Compound & Symmetry & System & Method & Result \\
\hline
MgHf2O5 & Cmcm & F on O's site, site 8f at 0 0.05 0.11, in the growth that favours it most & r²SCAN with HSE06 band edges & ΔHf (EF = E_VBM + Eg/2) -0.79 eV \\
Sr4Fe3RuO12 & P4/mmm & - & r²SCAN & asymptotic Curie temperature 164 K \\